Calculated properties

Q: What does a mean-field microkinetic model on rev-vdW-DF2 (worse than guessing on published processes) give for thermal ALD of TiAl on Al-terminated γ-TiAl(110) from TiCpCl3, then AlH(CH3)2 (doses: 10 Pa for 2 s then 100 Pa for 10 s, with 5 s purges) (remark: this model missed its lab check; the model has no sink for the precursor's carbon, so any that stays limits growth; no growth of TiAl, with solid TiC favoured; that may be false, as this functional puts deposition too far uphill)?
A: The net areal density of Al atoms added per cycle at 100 °C is 0.00 atoms/nm² and the net areal density of Ti atoms added per cycle at 100 °C is 0.00 atoms/nm².

Q: What does a mean-field microkinetic model on RPBE//rev-vdW-DF2 (worse than guessing on published processes) give for thermal ALD of Al3Ti on Al-terminated Al3Ti(110) from Ti(N(CH3)2)4, then Al(N(CH3)2)3, then H2 (doses: 10 Pa for 2 s then 100 Pa for 10 s then 100 Pa for 10 s, with 5 s purges) (remark: this model missed its lab check; the model has no sink for the precursor's carbon, so any that stays limits growth; saturation is unsure, as dense layers rebuild the surface; no growth of Al3Ti; that may be false, as this functional puts deposition too far uphill)?
A: The net areal density of Al atoms added per cycle at 300 °C is 0.00 atoms/nm² and the net areal density of Ti atoms added per cycle at 300 °C is 0.00 atoms/nm².

Task: estimate the a mean-field microkinetic model on optB88-vdW//rev-vdW-DF2 (worse than guessing on published processes) result for thermal CoAl ALD (starting surface: Al/Co-terminated CoAl(110), precursor order: Co(CO)3(NO), AlH3(N(CH3)3)) (doses: 10 Pa for 2 s then 100 Pa for 10 s, with 5 s purges) (remark: this model missed its lab check; growth from the precursor alone may be false; the model has no sink for the precursor's carbon, so any that stays limits growth; saturation is unsure, as dense layers rebuild the surface; the cycles deposit an excess of the co-reactant's metal, with solid Al2O3 favoured; the co-reactant alone keeps depositing its own metal).
Answer: net areal density of Al atoms added per cycle at 300 °C 1.2e+06 atoms/nm² and net areal density of Co atoms added per cycle at 300 °C 0.029 atoms/nm²

Q: What does a mean-field microkinetic model on rev-vdW-DF2 (worse than guessing on published processes) give for thermal ALD of RuAl on Al-terminated RuAl(100) from Ru(chd)(CO)3, then AlCl3, then H2 (doses: 10 Pa for 2 s then 100 Pa for 10 s then 100 Pa for 10 s, with 5 s purges, chd: 1,3-cyclohexadiene) (remark: this model missed its lab check; growth from the precursor alone may be false; the model has no sink for the precursor's carbon, so any that stays limits growth; self-limited growth, off the film's composition, with solid Al2O3 favoured; not yet steady)?
A: The net areal density of Al atoms added per cycle at 400 °C is 0.12 atoms/nm² and the net areal density of Ru atoms added per cycle at 400 °C is 0.28 atoms/nm².

Q: What does a mean-field microkinetic model on optB88-vdW//rev-vdW-DF2 (worse than guessing on published processes) give for thermal ALD of RhAl on Al/Rh-terminated RhAl(110) from RhCp(CO)2, then Al(CH3)2Cl, then H2 (doses: 10 Pa for 2 s then 100 Pa for 10 s then 100 Pa for 10 s, with 5 s purges) (remark: this model missed its lab check; the model has no sink for the precursor's carbon, so any that stays limits growth; self-limited growth, with solid Al2O3 favoured)?
A: The net areal density of Al atoms added per cycle at 100 °C is 3.1 atoms/nm² and the net areal density of Rh atoms added per cycle at 100 °C is 3.2 atoms/nm².

Task: estimate the a mean-field microkinetic model on rev-vdW-DF2 (worse than guessing on published processes) result for thermal ALD of Al3Sc on Al/Sc-terminated Al3Sc(111) from Sc(Me-amd)Cp2, then Al(C2H5)3 (doses: 10 Pa for 2 s then 100 Pa for 10 s, with 5 s purges, Me-amd: N,N'-dimethylacetamidinate) (remark: this model missed its lab check; the model has no sink for the precursor's carbon, so any that stays limits growth; no growth of Al3Sc, with solid C favoured; that may be false, as this functional puts deposition too far uphill).
Answer: net areal density of Al atoms added per cycle at 200 °C 0.00 atoms/nm², net areal density of Sc atoms added per cycle at 200 °C 0.00 atoms/nm², net areal density of Al atoms added per cycle at 300 °C 0.00 atoms/nm² and net areal density of Sc atoms added per cycle at 300 °C 0.00 atoms/nm²

Task: estimate the a mean-field microkinetic model on r2SCAN+rVV10//rev-vdW-DF2 (worse than guessing on published processes) result for thermal ALD of NiAl on Al/Ni-terminated NiAl(110) from Ni(Me-amd)2, then Al(N(CH3)2)3, then H2 (doses: 10 Pa for 2 s then 100 Pa for 10 s then 100 Pa for 10 s, with 5 s purges, Me-amd: N,N'-dimethylacetamidinate) (remark: this model missed its lab check; growth from the precursor alone may be false; the precursor already loosens a ligand as it lands; the model has no sink for the precursor's carbon, so any that stays limits growth; self-limited growth, with solid AlN favoured; the cycles swing, perhaps falsely, and their mean is taken).
Answer: net areal density of Al atoms added per cycle at 300 °C 4.5 atoms/nm² and net areal density of Ni atoms added per cycle at 300 °C 4.1 atoms/nm²

Task: estimate the a mean-field microkinetic model on r2SCAN+rVV10//rev-vdW-DF2 (worse than guessing on published processes) result for IrAl-on-IrAl(110) ALD (thermal, Al/Ir-terminated starting surface, IrCl(CO)3 → Al(N(CH3)2)3 → H2) (doses: 10 Pa for 2 s then 100 Pa for 10 s then 100 Pa for 10 s, with 5 s purges) (remark: this model missed its lab check; growth from the precursor alone may be false; the model has no sink for the precursor's carbon, so any that stays limits growth; saturation is unsure, as dense layers rebuild the surface; no growth of IrAl, with solid C favoured; that may be false, as this functional puts deposition too far uphill; not yet steady).
Answer: net areal density of Al atoms added per cycle at 100 °C 0.00 atoms/nm² and net areal density of Ir atoms added per cycle at 100 °C 0.11 atoms/nm²